With LAK, we obtain for Chevrel phase InMo₆S₈ (r2SCAN structure) an a-axis ρ₀λ figure of merit in the constant-mean-free-path approximation of 55.7 ×10⁻¹⁶ Ω m², a product of bulk resistivity and electron mean free path for current along c, with constant mean free path of 28.9 ×10⁻¹⁶ Ω m² and a ρλ product (constant mean free path, from the direction-averaged conductivity) of 42.5 ×10⁻¹⁶ Ω m².

With GGA-PBEsol, we obtain for TlBi₂ (space group P6/mmm, #191) (r2SCAN structure) (remark: without dispersion, so weakly bound layers or chains may lie too far apart; the lattice has imaginary phonons at 295 K in one or more functionals) an a-axis ρ₀λ figure of merit in the constant-mean-free-path approximation of 11.7 ×10⁻¹⁶ Ω m², a product of bulk resistivity and electron mean free path for current along c, with constant mean free path of 8.69 ×10⁻¹⁶ Ω m² and a ρλ product (constant mean free path, from the direction-averaged conductivity) of 10.5 ×10⁻¹⁶ Ω m².

Calculations on TaRhSi (space group Pnma) (r2SCAN structure, axes b < a < c) with r²SCAN yield an a-axis ρ₀λ figure of merit in the constant-mean-free-path approximation of 61.6 ×10⁻¹⁶ Ω m², a product of bulk resistivity and electron mean free path for current along b, with constant mean free path of 43.0 ×10⁻¹⁶ Ω m², a product of bulk resistivity and electron mean free path for current along c, with constant mean free path of 57.4 ×10⁻¹⁶ Ω m² and a ρλ product (constant mean free path, from the direction-averaged conductivity) of 52.7 ×10⁻¹⁶ Ω m².

With LAK, we obtain for CaPtCd (space group Pnma, #62) (r2SCAN structure, axes b < a < c) an a-axis ρ₀λ figure of merit in the constant-mean-free-path approximation of 19.8 ×10⁻¹⁶ Ω m², a product of bulk resistivity and electron mean free path for current along b, with constant mean free path of 17.1 ×10⁻¹⁶ Ω m², a product of bulk resistivity and electron mean free path for current along c, with constant mean free path of 16.7 ×10⁻¹⁶ Ω m² and a ρλ product (constant mean free path, from the direction-averaged conductivity) of 17.7 ×10⁻¹⁶ Ω m².

Calculations on Hf₃Te₂ (space group I4/mmm, #139) (r2SCAN structure) with HSE (remark: without dispersion, so weakly bound layers or chains may lie too far apart) yield an a-axis ρ₀λ figure of merit in the constant-mean-free-path approximation of 19.6 ×10⁻¹⁶ Ω m², a product of bulk resistivity and electron mean free path for current along c, with constant mean free path of 259 ×10⁻¹⁶ Ω m² and a ρλ product (constant mean free path, from the direction-averaged conductivity) of 28.4 ×10⁻¹⁶ Ω m².

Calculations on Pd3Tl2S2 (space group R-3m) (r2SCAN structure) with r2SCAN + spin-orbit coupling yield an a-axis ρ₀λ figure of merit in the constant-mean-free-path approximation of 28.6 ×10⁻¹⁶ Ω m², a product of bulk resistivity and electron mean free path for current along c, with constant mean free path of 27.0 ×10⁻¹⁶ Ω m² and a ρλ product (constant mean free path, from the direction-averaged conductivity) of 28.0 ×10⁻¹⁶ Ω m².

With RPBE, we obtain for Pd₂In₃ (space group P3̄m1, #164) (remark: not checked against measurements) an a-axis ρ₀λ figure of merit in the constant-mean-free-path approximation of 13.8 ×10⁻¹⁶ Ω m², a product of bulk resistivity and electron mean free path for current along c, with constant mean free path of 20.2 ×10⁻¹⁶ Ω m² and a directionally averaged resistivity–mean free path product, constant-λ approximation of 15.5 ×10⁻¹⁶ Ω m².

With HSE, we obtain for TaRuSi (space group Ima2, #46) (r2SCAN structure, axes c < a < b) an a-axis ρ₀λ figure of merit in the constant-mean-free-path approximation of 13.6 ×10⁻¹⁶ Ω m², a product of bulk resistivity and electron mean free path for current along b, with constant mean free path of 66.2 ×10⁻¹⁶ Ω m², a product of bulk resistivity and electron mean free path for current along c, with constant mean free path of 59.8 ×10⁻¹⁶ Ω m² and a ρλ product (constant mean free path, from the direction-averaged conductivity) of 28.4 ×10⁻¹⁶ Ω m².

With r²SCAN, we obtain for A15 Mo₃Si (remark: not checked against measurements) a ρ₀λ product (constant mean free path approximation) of 9.61 ×10⁻¹⁶ Ω m².

With HSE, we obtain for WTe₂ (space group Pmn2₁, #31) (r2SCAN structure, axes a < b < c) (remark: without dispersion, so weakly bound layers or chains may lie too far apart; its Fermi surface is small, so slight doping could change this greatly; this method found a gap on its coarse mesh, which may be false) an a-axis ρ₀λ figure of merit in the constant-mean-free-path approximation of 225 ×10⁻¹⁶ Ω m², a product of bulk resistivity and electron mean free path for current along b, with constant mean free path of 267 ×10⁻¹⁶ Ω m², a product of bulk resistivity and electron mean free path for current along c, with constant mean free path of 1380 ×10⁻¹⁶ Ω m² and a ρλ product (constant mean free path, from the direction-averaged conductivity) of 337 ×10⁻¹⁶ Ω m².

Calculations on ThSi2-type BaGe₂ (space group I4₁/amd, #141) (r2SCAN structure) with r2SCAN + spin-orbit coupling yield an a-axis ρ₀λ figure of merit in the constant-mean-free-path approximation of 28.5 ×10⁻¹⁶ Ω m², a product of bulk resistivity and electron mean free path for current along c, with constant mean free path of 45.1 ×10⁻¹⁶ Ω m² and a ρλ product (constant mean free path, from the direction-averaged conductivity) of 32.4 ×10⁻¹⁶ Ω m².

With HSE, we obtain for D019 WIr3 (space group P63/mmc) (r2SCAN structure) an a-axis ρ₀λ figure of merit in the constant-mean-free-path approximation of 12.3 ×10⁻¹⁶ Ω m², a product of bulk resistivity and electron mean free path for current along c, with constant mean free path of 8.85 ×10⁻¹⁶ Ω m² and a ρλ product (constant mean free path, from the direction-averaged conductivity) of 10.9 ×10⁻¹⁶ Ω m².

Calculations on tetragonal SnP with r2SCAN + spin-orbit coupling (remark: not checked against measurements) yield an a-axis ρ₀λ figure of merit in the constant-mean-free-path approximation of 8.98 ×10⁻¹⁶ Ω m², a product of bulk resistivity and electron mean free path for current along c, with constant mean free path of 70.4 ×10⁻¹⁶ Ω m² and a directionally averaged resistivity–mean free path product, constant-λ approximation of 12.7 ×10⁻¹⁶ Ω m².

With r²SCAN, we obtain for SnTaS₂ (space group P6₃/mmc, #194) (r2SCAN structure) an a-axis ρ₀λ figure of merit in the constant-mean-free-path approximation of 18.7 ×10⁻¹⁶ Ω m², a product of bulk resistivity and electron mean free path for current along c, with constant mean free path of 63.1 ×10⁻¹⁶ Ω m² and a ρλ product (constant mean free path, from the direction-averaged conductivity) of 24.4 ×10⁻¹⁶ Ω m².

With r²SCAN, we obtain for Zr₂Cd (space group I4/mmm, #139) (r2SCAN structure) an a-axis ρ₀λ figure of merit in the constant-mean-free-path approximation of 11.4 ×10⁻¹⁶ Ω m², a product of bulk resistivity and electron mean free path for current along c, with constant mean free path of 17.8 ×10⁻¹⁶ Ω m² and a ρλ product (constant mean free path, from the direction-averaged conductivity) of 13.0 ×10⁻¹⁶ Ω m².

With r²SCAN, we obtain for MgCu₄In (space group F4̄3m, #216) (remark: not checked against measurements) a ρ₀λ product (constant mean free path approximation) of 8.60 ×10⁻¹⁶ Ω m².

With HSE, we obtain for TiRe (space group Pm-3m) (r2SCAN structure) a ρ₀λ product (constant mean free path approximation) of 6.28 ×10⁻¹⁶ Ω m².

With HSE, we obtain for NbRuP (space group Pnma) (r2SCAN structure, axes b < a < c) an a-axis ρ₀λ figure of merit in the constant-mean-free-path approximation of 40.3 ×10⁻¹⁶ Ω m², a product of bulk resistivity and electron mean free path for current along b, with constant mean free path of 36.9 ×10⁻¹⁶ Ω m², a product of bulk resistivity and electron mean free path for current along c, with constant mean free path of 67.2 ×10⁻¹⁶ Ω m² and a ρλ product (constant mean free path, from the direction-averaged conductivity) of 44.9 ×10⁻¹⁶ Ω m².

Calculations on La₃HfBi₅ (space group P6₃/mcm, #193) (r2SCAN structure) with LAK (remark: without dispersion, so weakly bound layers or chains may lie too far apart) yield an a-axis ρ₀λ figure of merit in the constant-mean-free-path approximation of 80.1 ×10⁻¹⁶ Ω m², a product of bulk resistivity and electron mean free path for current along c, with constant mean free path of 20.7 ×10⁻¹⁶ Ω m² and a ρλ product (constant mean free path, from the direction-averaged conductivity) of 41.0 ×10⁻¹⁶ Ω m².

With HSE, we obtain for η2-CuAl (space group C2/m) (remark: not checked against measurements) a (ρλ)_xx along a, constant mean free path of 14.9 ×10⁻¹⁶ Ω m², a ρ_yy λ along b in the constant-mean-free-path approximation of 10.8 ×10⁻¹⁶ Ω m², a ρ·λ along zz, constant mean free path of 12.1 ×10⁻¹⁶ Ω m², a ρλ product (constant mean free path), xz of 1.93 ×10⁻¹⁶ Ω m² and a directionally averaged resistivity–mean free path product, constant-λ approximation of 12.2 ×10⁻¹⁶ Ω m².

Calculations on Li₂CdPb (space group Fm3̄m, #225) (r2SCAN structure) with r2SCAN + spin-orbit coupling yield a ρ₀λ product (constant mean free path approximation) of 14.0 ×10⁻¹⁶ Ω m².

With r2SCAN + spin-orbit coupling, we obtain for Lu₅Ge₃ (space group P6₃/mcm, #193) (r2SCAN structure) an a-axis ρ₀λ figure of merit in the constant-mean-free-path approximation of 45.7 ×10⁻¹⁶ Ω m², a product of bulk resistivity and electron mean free path for current along c, with constant mean free path of 30.7 ×10⁻¹⁶ Ω m² and a ρλ product (constant mean free path, from the direction-averaged conductivity) of 39.3 ×10⁻¹⁶ Ω m².

Calculations on Rb2LaNb2O7 (space group Cmcm) (r2SCAN structure, axes c < b < a) with GGA-PBEsol yield an a-axis ρ₀λ figure of merit in the constant-mean-free-path approximation of 123000 ×10⁻¹⁶ Ω m², a product of bulk resistivity and electron mean free path for current along b, with constant mean free path of 33.7 ×10⁻¹⁶ Ω m², a product of bulk resistivity and electron mean free path for current along c, with constant mean free path of 32.1 ×10⁻¹⁶ Ω m² and a ρλ product (constant mean free path, from the direction-averaged conductivity) of 49.3 ×10⁻¹⁶ Ω m².

With HSE, we obtain for La4B2CI5 (space group C2/m) (r2SCAN structure, axes b < c < a) (remark: without dispersion, so weakly bound layers or chains may lie too far apart) a ρλ product (constant mean free path, from the direction-averaged conductivity) of 120 ×10⁻¹⁶ Ω m².